Relaxed structures from a DFT study of Ti at the Σ9 (114)[1-10] symmetric tilt grain boundary in fcc Rh

They can include metastable forms and reference structures, such as a clean host or a free molecule. Learned potentials proposed many of the starting structures, and made any amorphous part.

A bicrystal and its third vector (Rh215Ti), relaxed in r2SCAN:
216
Lattice="10.7498 0 0 5.3749 11.4019 0.0025 0 0.0055 24.5113" pbc="T T T"
Rh 3.359 2.842 0.064
Rh 6.045 2.842 0.063
Rh 8.736 2.842 0.063
Rh 11.422 2.842 0.064
Rh 6.047 10.68 0.657
Rh 8.734 10.68 0.657
Rh 11.422 10.68 0.66
Rh 14.109 10.68 0.66
Rh 3.359 6.331 1.08
Rh 6.046 6.331 1.079
Rh 8.735 6.331 1.079
Rh 11.422 6.331 1.08
Rh 2.016 1.376 1.727
Rh 4.702 1.376 1.724
Rh 7.39 1.375 1.724
Rh 10.079 1.376 1.724
Rh 2.014 4.122 2.222
Rh 4.702 4.125 2.224
Rh 7.39 4.126 2.214
Rh 10.077 4.126 2.225
Rh 6.046 8.624 2.242
Rh 8.732 8.624 2.242
Rh 11.421 8.624 2.243
Rh 14.108 8.623 2.243
Rh 6.047 11.061 3.193
Rh 8.735 11.061 3.193
Rh 11.42 11.064 3.194
Rh 14.111 11.064 3.194
Rh 4.701 6.62 3.373
Rh 7.39 6.62 3.371
Rh 10.079 6.62 3.373
Rh 12.765 6.619 3.375
Rh 3.36 2.266 3.848
Rh 6.048 2.271 3.84
Rh 8.733 2.271 3.84
Rh 11.421 2.266 3.848
Rh 4.704 9.167 4.447
Rh 10.076 9.167 4.447
Rh 12.765 9.167 4.448
Rh 7.39 9.164 4.452
Rh 6.047 4.725 4.648
Rh 8.733 4.725 4.648
Rh 3.359 4.725 4.657
Rh 11.421 4.725 4.657
Rh 2.016 0.376 5.328
Rh 4.713 0.375 5.309
Rh 7.391 0.377 5.325
Rh 10.068 0.376 5.31
Rh 6.046 7.225 5.623
Rh 8.736 7.226 5.623
Rh 11.424 7.228 5.627
Rh 14.107 7.228 5.627
Rh 2.015 2.846 6.134
Rh 4.704 2.849 6.131
Rh 10.077 2.849 6.131
Rh 7.391 2.85 6.133
Rh 6.051 9.882 6.637
Rh 8.73 9.882 6.637
Rh 11.42 9.88 6.633
Rh 14.11 9.88 6.633
Rh 4.712 5.338 6.913
Rh 7.39 5.322 6.922
Rh 10.069 5.338 6.913
Rh 12.765 5.319 6.929
Rh 0.675 0.975 7.602
Rh 3.358 0.975 7.602
Rh 6.046 0.975 7.598
Rh 8.737 0.975 7.599
Rh 4.706 7.943 7.814
Rh 7.391 7.917 7.805
Rh 10.076 7.943 7.814
Rh 12.766 7.935 7.815
Rh 3.355 3.425 8.406
Rh 6.042 3.431 8.405
Rh 8.738 3.431 8.405
Rh 11.426 3.425 8.407
Rh 7.391 10.508 8.897
Rh 10.075 10.488 8.887
Rh 12.765 10.494 8.892
Rh 15.456 10.488 8.887
Rh 3.361 6.039 9.054
Rh 6.045 6.035 9.055
Rh 8.735 6.035 9.055
Rh 11.419 6.039 9.054
Ti 2.016 1.584 10.043
Rh 4.625 1.574 10.046
Rh 7.391 1.576 10.048
Rh 10.158 1.574 10.047
Rh 6.05 8.48 10.018
Rh 8.733 8.48 10.018
Rh 11.419 8.48 10.021
Rh 14.113 8.48 10.021
Rh 4.695 4.315 10.521
Rh 7.39 4.308 10.515
Rh 10.086 4.315 10.521
Rh 12.766 4.306 10.501
Rh 6.045 10.768 11.184
Rh 8.736 10.768 11.185
Rh 11.419 10.763 11.19
Rh 14.112 10.763 11.19
Rh 3.36 6.409 11.592
Rh 6.051 6.413 11.586
Rh 8.73 6.412 11.586
Rh 11.42 6.409 11.592
Rh 3.354 2.885 12.209
Rh 6.045 2.88 12.206
Rh 8.734 2.88 12.206
Rh 11.426 2.885 12.209
Rh 4.693 8.527 12.34
Rh 7.39 8.55 12.324
Rh 10.087 8.526 12.34
Rh 12.764 8.549 12.326
Rh 2.015 0.728 12.892
Rh 4.7 0.737 12.91
Rh 7.39 0.737 12.905
Rh 10.079 0.737 12.91
Rh 7.39 5.094 13.348
Rh 12.765 5.075 13.335
Rh 4.71 5.1 13.352
Rh 10.071 5.1 13.352
Rh 6.045 10.042 13.968
Rh 8.735 10.042 13.968
Rh 11.42 10.041 13.976
Rh 14.109 10.041 13.976
Rh 2.016 2.785 14.504
Rh 4.707 2.793 14.507
Rh 7.39 2.792 14.501
Rh 10.074 2.793 14.507
Rh 6.048 7.293 14.497
Rh 8.734 7.293 14.498
Rh 11.423 7.29 14.496
Rh 14.109 7.29 14.495
Rh 7.39 0.352 15.448
Rh 2.015 0.345 15.464
Rh 4.703 0.351 15.451
Rh 10.078 0.351 15.451
Rh 3.358 4.79 15.637
Rh 6.048 4.793 15.641
Rh 8.733 4.793 15.641
Rh 11.424 4.79 15.637
Rh 4.703 9.148 16.102
Rh 7.391 9.145 16.093
Rh 10.079 9.148 16.102
Rh 12.766 9.148 16.098
Rh 3.359 2.246 16.704
Rh 6.047 2.247 16.704
Rh 8.734 2.247 16.704
Rh 11.422 2.245 16.704
Rh 4.701 6.686 16.915
Rh 7.389 6.688 16.918
Rh 10.078 6.686 16.915
Rh 12.764 6.687 16.911
Rh 6.044 11.034 17.585
Rh 8.735 11.034 17.585
Rh 11.421 11.035 17.583
Rh 14.108 11.035 17.583
Rh 2.016 4.187 17.89
Rh 4.703 4.187 17.89
Rh 7.391 4.187 17.892
Rh 10.078 4.187 17.89
Rh 6.046 8.562 18.385
Rh 8.734 8.562 18.385
Rh 11.422 8.563 18.386
Rh 14.108 8.563 18.386
Rh 2.015 1.534 18.886
Rh 4.703 1.534 18.888
Rh 7.39 1.536 18.884
Rh 10.076 1.534 18.888
Rh 3.359 6.091 19.187
Rh 6.047 6.091 19.189
Rh 8.734 6.091 19.189
Rh 11.421 6.091 19.187
Rh 7.391 10.438 19.856
Rh 10.078 10.438 19.855
Rh 12.766 10.439 19.856
Rh 15.453 10.438 19.855
Rh 3.359 3.474 20.071
Rh 6.046 3.473 20.071
Rh 8.734 3.474 20.072
Rh 11.421 3.474 20.071
Rh 4.702 7.98 20.667
Rh 7.389 7.979 20.668
Rh 10.077 7.98 20.668
Rh 12.764 7.979 20.666
Rh 0.671 0.929 21.139
Rh 3.359 0.929 21.139
Rh 6.046 0.928 21.14
Rh 8.733 0.928 21.14
Rh 4.702 5.372 21.318
Rh 7.39 5.371 21.319
Rh 10.077 5.372 21.318
Rh 12.765 5.372 21.318
Rh 2.015 2.933 22.273
Rh 4.702 2.933 22.273
Rh 7.389 2.932 22.273
Rh 10.077 2.933 22.273
Rh 6.046 9.836 22.287
Rh 8.733 9.836 22.288
Rh 11.421 9.833 22.289
Rh 14.108 9.833 22.289
Rh 3.359 7.088 22.787
Rh 6.046 7.088 22.786
Rh 8.735 7.088 22.786
Rh 11.422 7.088 22.787
Rh 2.016 0.638 23.431
Rh 4.702 0.639 23.433
Rh 7.39 0.639 23.433
Rh 10.079 0.639 23.433
Rh 4.702 4.99 23.855
Rh 7.39 4.99 23.855
Rh 10.079 4.99 23.855
Rh 12.766 4.99 23.855
Rh 7.39 8.553 24.449
Rh 12.766 8.556 24.449
Rh 4.703 8.554 24.451
Rh 10.078 8.554 24.451

A bicrystal and its third vector (Rh53Ti), relaxed in r2SCAN:
54
Lattice="2.6874 0 0 0 11.4019 0.0142 0 0.0306 24.543" pbc="T T T"
Rh 0.672 2.846 0.06
Rh 0.672 10.686 0.658
Rh 0.672 6.337 1.077
Rh 2.016 1.383 1.723
Rh 2.016 4.13 2.21
Rh 0.673 8.629 2.244
Rh 0.672 11.067 3.191
Rh 2.016 6.624 3.37
Rh 0.672 2.271 3.846
Rh 2.016 9.17 4.457
Rh 0.672 4.725 4.645
Rh 2.016 0.369 5.304
Rh 0.672 7.234 5.62
Rh 2.016 2.848 6.146
Rh 0.672 9.888 6.654
Rh 2.016 5.346 6.903
Rh 0.672 0.979 7.601
Rh 2.016 7.929 7.821
Rh 0.672 3.397 8.412
Rh 2.016 10.527 8.911
Rh 0.673 6.029 9.042
Rh 0.672 8.49 10.042
Ti 2.017 1.585 10.132
Rh 2.016 4.289 10.48
Rh 0.673 10.775 11.201
Rh 0.672 6.387 11.57
Rh 0.672 2.955 12.25
Rh 2.016 8.481 12.386
Rh 2.016 0.777 12.873
Rh 2.016 5.173 13.39
Rh 0.672 10.101 13.951
Rh 2.016 2.841 14.532
Rh 0.672 7.353 14.575
Rh 2.016 0.397 15.477
Rh 0.672 4.832 15.675
Rh 2.016 9.207 16.11
Rh 0.672 2.29 16.726
Rh 2.016 6.736 16.943
Rh 0.672 11.09 17.606
Rh 2.016 4.231 17.925
Rh 0.672 8.614 18.407
Rh 2.016 1.59 18.915
Rh 0.672 6.141 19.217
Rh 2.016 10.49 19.871
Rh 0.672 3.527 20.105
Rh 2.016 8.031 20.686
Rh 0.672 0.978 21.166
Rh 2.016 5.426 21.351
Rh 2.016 2.985 22.303
Rh 0.672 9.887 22.315
Rh 0.672 7.148 22.812
Rh 2.016 0.688 23.457
Rh 2.016 5.046 23.885
Rh 2.016 8.611 24.481
